## MgZn7Se8 [F-43m], B on Mg's site, an ordered alloy, in the growth that favours it most, with chemical potentials relative to the elements of -0.17 eV for B and -2.64 eV for Mg
r2SCAN with HSE06 band edges results
remark: not checked against measurements
formation energy at the VBM for charge state +1: -0.20 eV
formation energy at the VBM for charge state -1: 5.02 eV
formation energy for E_F in the middle of the band gap: 1.04 eV

## polar orthorhombic (Pca21) HfO2 with Y on 12.5% of the cation sites, Ti on 6.25% of the cation sites and compensating vacancies on 3.12% of the O sites, stress-free, one quasi-random Hf26Y4Ti2O62 cell, uniform polarization reversal with oxygen crossing the cation planes, through Pbcm
DFT-r2SCAN results
remark: the same calculation in r2SCAN+rVV10 missed its lab check; the polar phase is strongly distorted; real films switch at far lower fields
E_c (intrinsic, max. path slope, forward): 16.9 MV/cm
ideal coercive field from the steepest point of the switching energy profile, backward: 26.1 MV/cm

## β-Ga2O3, defect pair of Zn on the Ga site and a H interstitial, in its lowest form at each charge
DD-r2SCAN results
remark: not checked against measurements
relaxation volume in charge state 0: 4.8 Å3
rate of change of formation energy with (001) in-plane biaxial tensile strain at charge 0: -51 meV/%
formation energy change per unit tensile strain under [100] uniaxial stress, defect charge 0: -18 meV/%

## V_SiH_2 complex near the SiO2/Si0.75Ge0.25(001) interface with the Si0.75Ge0.25 strained to Si, 3.5 Å into the Si0.75Ge0.25 from interface 1
DFT-HSE06 results
remark: one site in one model
net spin moment, q = 0: 0.00 μB

## a-InGaO (In:Ga = 1:2), O atom (bonded to 3 Ga; 2.85 Å from the defect) at an O vacancy (charge +2; the missing O was bonded to 3 Ga; nearest metals Ga at 2.2 Å, Ga at 2.6 Å, Ga at 2.6 Å, Ga at 3.1 Å and Ga at 3.2 Å)
HSE06 on r2SCAN geometries results
remark: such values missed their lab check; a learned potential made the glass; includes a lasting rearrangement of the glass
electric quadrupole coupling constant C_Q of the O-17 nucleus: 5.64 MHz

## parallel bilayer of WSi2N4 sliding from AbBcBbA BcCaCcB to AbBcBbA CaAbAaC stacking, at +4% biaxial strain, sites lettered from the bottom, anions in capitals
HSE06-D3(BJ) on r2SCAN+rVV10 geometries results
remark: not checked against measurements
change in the electrostatic potential step (top vacuum minus bottom vacuum): -398.8 mV
switchable 2D polarization (half the absolute change in out-of-plane dipole moment per unit area): 1.766 pC/m

## gaseous Y(NH2)(NMe2), name: amido(dimethylamido)yttrium
ωB97M-V//ωB97X-D3(BJ) results
remark: not checked against measurements
adiabatic electron affinity (EA_a): 0.75 eV

## a-GaZnO (Ga:Zn = 1:5), Zn atom (bonded to 4 O; to 5 O without the defect; 2.86 Å from the defect) at interstitial H (charge +1; as a hydroxyl; nearest metals Ga at 2.5 Å, Zn at 2.6 Å, Zn at 2.9 Å, Zn at 2.9 Å and Zn at 3.0 Å)
LAK on r2SCAN geometries results
remark: such values missed their lab check; a learned potential made the glass; the sign means little, as η is near 1
⁶⁷Zn NMR quadrupolar coupling parameter C_Q: -29.4 MHz

## LiTaO3 [R3c], cleavage on the (01-12) plane, LiNbO3-type structure, cut between atomic planes 1.03 Å apart, with Li outermost on one side and O on the other
DFT-r2SCAN results
remark: may depend on the slab's thickness
maximum local magnetic moment at large rigid separation: 0.10 μB

## CuBe [Pm-3m], in tension along [111], other stresses relaxed
DFT-r2SCAN results
remark: past the first instability in r2SCAN
interatomic distance of the most elongated Cu-Be neighbor pair at 27.5% strain in tension: 2.950 Å
interatomic distance of the most elongated Cu-Be neighbor pair at 30% strain in tension: 3.008 Å

## reaction Al(N(CH3)2)2* → Al(N(CH3)2)* + N(CH3)2* on Al-terminated D023-ZrAl3(110)
rev-vdW-DF2 results
Al–N distance in the transition state, breaking bond: 3.17 Å
ν‡ (magnitude of the imaginary frequency, fixed slab): 133 cm-1
Bader charge on the adsorbate in the transition state (net): -1.28 e
E_ZPE(TS) − E_ZPE(IS): -0.05 eV

## hexagonal La2O3 [P-3m1, No. 164], O self-interstitial, net spin 0 μB at charge +2 and 1 μB at charge +1, in a metastable form at charge +1
DD-r2SCAN results
remark: one charge is never the lowest (negative U)
(2+/1+) charge transition level above the VBM: 1.56 eV
(2+/1+) charge transition level below the CBM: 4.48 eV